First-principles data

compound & experimental value & method & bulk modulus B [GPa] \\
\hline
antiferroelectric KCN & KCN (cubic, Fm-3m): bulk modulus 14.3 GPa (single crystal, 298 K, derived from single-crystal elastic constants) & SCAN, Reuss's bound, as under hydrostatic pressure & 17 \\